amorphous Al2O3 with 7.2 OH per nm², carrying the product of O-H* + Mo(NtBu)2(NMe2)2 → O-Mo(NtBu)2(NMe2)* + HNMe2, reaction Mo(NtBu)2(NMe2)* + H2 → MoH(NtBu)2* + HNMe2, 2.22 nm² cell, gas at 10 Pa | transition-state theory on rev-vdW-DF2//r2SCAN+rVV10 (remark: not checked against measurements; one patch of a glass that a learned potential made; the precursor's own reaction is doubtful; the slab has a lower form) | log10 of the net rate per site in s⁻¹ at 150 °C, for this reaction in the absence of competing ones -12.8 | log10 of the net rate per site in s⁻¹ at 250 °C, for this reaction in the absence of competing ones -9.9 | log10 of the net rate per site in s⁻¹ at 350 °C, for this reaction in the absence of competing ones -7.9 | log10 of the net rate per site in s⁻¹ at 450 °C, for this reaction in the absence of competing ones -6.5
amorphous Si3N4 with 4.3 NH2 and 4.3 NH per nm², reaction [C4H10O3Si]H* + Ru(EtCp)2 → [C4H10O3Si]Ru(EtCp)* + EtCpH (Ru(EtCp)2 = bis(ethylcyclopentadienyl)ruthenium) at a full inhibitor layer of butyltrihydroxysilane (bound by Si(nBu)(OH)3 + NH2* → SiC4H11O3* + NH3; 3.4 per nm²), 1.16 nm² cell, gas at 10 Pa | transition-state theory on HSE06-D3(BJ)//r2SCAN+rVV10 (remark: not checked against measurements; its edge-sharing tetrahedra may be unusually reactive; one patch of a glass that a learned potential made; the slab has a lower form; with estimated vibrations) | log10 of the net rate per site in s⁻¹ at 150 °C, for this reaction in the absence of competing ones -30.7 | log10 of the net rate per site in s⁻¹ at 250 °C, for this reaction in the absence of competing ones -25.2 | log10 of the net rate per site in s⁻¹ at 350 °C, for this reaction in the absence of competing ones -21.3
amorphous SiO2 with 4.1 OH per nm², reaction [C7H17NO2Si]H* + MoO2Cl2 → [C7H17NO2Si]MoO2Cl* + HCl at a full inhibitor layer of (3-aminopropyl)triethoxysilane (bound by APTES + H* → SiC7H18NO2* + C2H6O; 1.4 per nm²), less one molecule per cell,, 1.45 nm² cell, gas at 10 Pa | transition-state theory on HSE06-D3(BJ)//r2SCAN+rVV10 (remark: not checked against measurements; one patch of a glass that a learned potential made; the slab has a lower form; with estimated vibrations) | log10 of the net rate per site in s⁻¹ at 250 °C, for this reaction in the absence of competing ones -1.3 | log10 of the net rate per site in s⁻¹ at 400 °C, for this reaction in the absence of competing ones -1.0 | log10 of the net rate per site in s⁻¹ at 550 °C, for this reaction in the absence of competing ones -0.8
Si(110), with one H on each top Si atom, reaction aniline → NHPh* + H* (by N-H scission, opening one of the surface's Si-Si bonds), 1.25 nm² cell, gas at 10 Pa | transition-state theory on optB88-vdW//r2SCAN+rVV10 (remark: r2SCAN+rVV10 missed its lab check on sticking probabilities; the product can fall back, so it assumes a further step that takes 1 s) | log10 of the net rate per site in s⁻¹ at 150 °C, for this reaction in the absence of competing ones -11.6 | log10 of the net rate per site in s⁻¹ at 250 °C, for this reaction in the absence of competing ones -10.6 | log10 of the net rate per site in s⁻¹ at 350 °C, for this reaction in the absence of competing ones -11.0 | log10 of the net rate per site in s⁻¹ at 450 °C, for this reaction in the absence of competing ones -11.3
bare ruthenium(0001), reaction [CHO2]* + Hf(NMe2)4 → NMe2* + [CHO2]Hf(NMe2)3* (Hf(NMe2)4 = tetrakis(dimethylamido)hafnium) at a full inhibitor layer of HCOOH (bound by HCOOH → CHO2* + ½ H2; 7.6 per nm²), A = 1.57 nm², P = 10 Pa | transition-state theory on optB88-vdW//r2SCAN+rVV10 (remark: not checked against measurements; an inhibitor lifts off the surface, over an unknown barrier; includes a rearrangement of the surface; with estimated vibrations) | log10 of the net rate per site in s⁻¹ at 150 °C, for this reaction in the absence of competing ones -19.9 | log10 of the net rate per site in s⁻¹ at 250 °C, for this reaction in the absence of competing ones -17.4 | log10 of the net rate per site in s⁻¹ at 350 °C, for this reaction in the absence of competing ones -15.7
amorphous InGaZnO₄ film surface with an areal OH density of 6.9/nm², reaction C4H9S* → C4H8 + S* + H* at a full inhibitor layer of butanethiol (bound by BuSH + OH* → C4H9S* + H2O; 5.2 per nm²), surface cell area 1.16 nm² | transition-state theory on r2SCAN+rVV10 (remark: this method missed its lab check on layers' densities and losses; one patch of a glass that a learned potential made; other bonds change too; the loss may only thin the layer; the slab has a lower form; with estimated vibrations) | log10 of the net rate per site in s⁻¹ at 150 °C, for this reaction in the absence of competing ones -9.2 | log10 of the net rate per site in s⁻¹ at 250 °C, for this reaction in the absence of competing ones -4.9 | log10 of the net rate per site in s⁻¹ at 350 °C, for this reaction in the absence of competing ones -2.1 | log10 of the net rate per site in s⁻¹ at 450 °C, for this reaction in the absence of competing ones 0.0
bare molybdenum(110), reaction Mo(MeCp)(CO)2(NO) → O* + C8H7MoNO2* (Mo(MeCp)(CO)2(NO) = dicarbonyl(methylcyclopentadienyl)(nitrosyl)molybdenum) at a full inhibitor layer of acetylacetone (enol) (bound by Hacac → C5H7O2* + ½ H2; 3.3 per nm²), A = 1.54 nm², P = 10 Pa | transition-state theory on optB88-vdW//r2SCAN+rVV10 (remark: not checked against measurements; a higher saddle may lie on the way; a spectator ligand has slipped on or left its metal; the inhibitors move aside, over an unknown barrier; with estimated vibrations) | log10 of the net rate per site in s⁻¹ at 150 °C, for this reaction in the absence of competing ones -23.9 | log10 of the net rate per site in s⁻¹ at 250 °C, for this reaction in the absence of competing ones -20.2 | log10 of the net rate per site in s⁻¹ at 350 °C, for this reaction in the absence of competing ones -17.7
bare copper(111), reaction [C2H5O]* + Hf(NMe2)4 → NMe2* + [C2H5O]Hf(NMe2)3 (Hf(NMe2)4 = tetrakis(dimethylamido)hafnium) at a full inhibitor layer of ethanol (bound by EtOH → C2H5O* + ½ H2; 4.7 per nm²), less one molecule per cell,, A = 1.48 nm², P = 10 Pa | transition-state theory on r2SCAN+rVV10 (remark: not checked against measurements; from a constrained structure, not a true saddle; the top may be a constrained point on the way into the layer; with estimated vibrations) | log10 of the net rate per site in s⁻¹ at 150 °C, for this reaction in the absence of competing ones -2.7 | log10 of the net rate per site in s⁻¹ at 250 °C, for this reaction in the absence of competing ones -3.2 | log10 of the net rate per site in s⁻¹ at 350 °C, for this reaction in the absence of competing ones -3.5
amorphous TiO₂ film surface with an areal OH density of 4.1/nm², reaction C5H7O2* + H2O → Hacac + OH* at a full inhibitor layer of acetylacetone (enol) (bound by Hacac + OH* → C5H7O2* + H2O; 2.0 per nm²), A = 1.46 nm², P = 10 Pa | transition-state theory on optB88-vdW//r2SCAN+rVV10 (remark: r2SCAN+rVV10 missed its lab check on layers' densities and losses; one patch of a glass that a learned potential made; the loss may only thin the layer) | log10 of the net rate per site in s⁻¹ at 150 °C, for this reaction in the absence of competing ones -3.0 | log10 of the net rate per site in s⁻¹ at 250 °C, for this reaction in the absence of competing ones -1.1 | log10 of the net rate per site in s⁻¹ at 350 °C, for this reaction in the absence of competing ones 0.0 | log10 of the net rate per site in s⁻¹ at 450 °C, for this reaction in the absence of competing ones 0.4
amorphous HfO₂ film surface with an areal OH density of 6.7/nm², reaction HfCl4 → HfCl3* + Cl* at a full inhibitor layer of iodoethane (bound by EtI → C2H5* + I*; 1.7 per nm²), A = 1.19 nm², P = 10 Pa | transition-state theory on optB88-vdW//r2SCAN+rVV10 (remark: not checked against measurements; one patch of a glass that a learned potential made; the product can fall back, so it assumes a further step that takes 1 s; with estimated vibrations) | log10 of the net rate per site in s⁻¹ at 150 °C, for this reaction in the absence of competing ones -6.3 | log10 of the net rate per site in s⁻¹ at 250 °C, for this reaction in the absence of competing ones -4.9 | log10 of the net rate per site in s⁻¹ at 350 °C, for this reaction in the absence of competing ones -4.9
TiN (100), bare, reaction Ru(tmm)(CO)3 → RuC7H6O3* (in which its C bonds to the surface's N; Ru(tmm)(CO)3 = tricarbonyl(trimethylenemethane)ruthenium), A = 1.16 nm², P = 10 Pa | transition-state theory on optB88-vdW//r2SCAN+rVV10 (remark: r2SCAN+rVV10 missed its lab check on sticking probabilities; the product can fall back, so it assumes a further step that takes 1 s) | log10 of the net rate per site in s⁻¹ at 150 °C, for this reaction in the absence of competing ones -3.3 | log10 of the net rate per site in s⁻¹ at 250 °C, for this reaction in the absence of competing ones -5.6 | log10 of the net rate per site in s⁻¹ at 350 °C, for this reaction in the absence of competing ones -7.2 | log10 of the net rate per site in s⁻¹ at 450 °C, for this reaction in the absence of competing ones -8.3
hydroxylated m-ZrO₂(1̄11), bridging OH coverage 4.5 nm⁻², reaction [C4H9S]* + Ru(EtCp)2 → EtCp* + [C4H9S]Ru(EtCp)* (Ru(EtCp)2 = bis(ethylcyclopentadienyl)ruthenium) at a full inhibitor layer of butanethiol (bound by BuSH + OH* → C4H9S* + H2O; 3.0 per nm²), less one molecule per cell,, A = 1.33 nm², P = 10 Pa | transition-state theory on r2SCAN+rVV10 (remark: not checked against measurements; from a constrained structure, not a true saddle; the product can fall back, so it assumes a further step that takes 1 s; the separated products may be too high; with estimated vibrations) | log10 of the net rate per site in s⁻¹ at 150 °C, for this reaction in the absence of competing ones -22.8 | log10 of the net rate per site in s⁻¹ at 250 °C, for this reaction in the absence of competing ones -21.3 | log10 of the net rate per site in s⁻¹ at 350 °C, for this reaction in the absence of competing ones -20.3
bare W(110), reaction AlCl3 → AlCl2* + Cl* at a full inhibitor layer of (dimethylamino)trimethylsilane (bound by SiMe3(NMe2) → SiC5H14N* + ½ H2; 2.0 per nm²), less one molecule per cell,, 1.48 nm² cell, gas at 10 Pa | transition-state theory on optB88-vdW//r2SCAN+rVV10 (remark: not checked against measurements; the product can fall back, so it assumes a further step that takes 1 s; with estimated vibrations) | log10 of the net rate per site in s⁻¹ at 150 °C, for this reaction in the absence of competing ones -0.8 | log10 of the net rate per site in s⁻¹ at 250 °C, for this reaction in the absence of competing ones -0.7 | log10 of the net rate per site in s⁻¹ at 350 °C, for this reaction in the absence of competing ones -0.6
amorphous Si₂N₂O (1.7 NH₂/nm², 3.4 OH/nm², 3.4 NH/nm²), reaction OH* + aniline → NHPh* + H2O, A = 1.18 nm², P = 10 Pa | transition-state theory on optB88-vdW//r2SCAN+rVV10 (remark: r2SCAN+rVV10 missed its lab check on sticking probabilities; its edge-sharing tetrahedra may be unusually reactive; one patch of a glass that a learned potential made; the slab has a lower form; with estimated vibrations) | log10 of the net rate per site in s⁻¹ at 150 °C, for this reaction in the absence of competing ones -10.4 | log10 of the net rate per site in s⁻¹ at 250 °C, for this reaction in the absence of competing ones -8.6 | log10 of the net rate per site in s⁻¹ at 350 °C, for this reaction in the absence of competing ones -7.3 | log10 of the net rate per site in s⁻¹ at 450 °C, for this reaction in the absence of competing ones -6.4
clean (001) surface of C54-type TiSi₂, reaction [C4H12NSi]* + Hf(NMe2)4 → NMe2* + [C4H12NSi]Hf(NMe2)3* (Hf(NMe2)4 = tetrakis(dimethylamido)hafnium) at a full inhibitor layer of bis(dimethylamino)dimethylsilane (bound by SiMe2(NMe2)2 → SiC4H12N* + C2H6N*; 1.3 per nm²), A = 1.57 nm², P = 10 Pa | transition-state theory on rev-vdW-DF2//r2SCAN+rVV10 (remark: not checked against measurements; from a constrained structure, not a true saddle; other bonds change too; the final products' energy is unknown; the slab has a lower form; with estimated vibrations) | log10 of the net rate per site in s⁻¹ at 150 °C, for this reaction in the absence of competing ones -45.0 | log10 of the net rate per site in s⁻¹ at 250 °C, for this reaction in the absence of competing ones -37.8 | log10 of the net rate per site in s⁻¹ at 350 °C, for this reaction in the absence of competing ones -32.9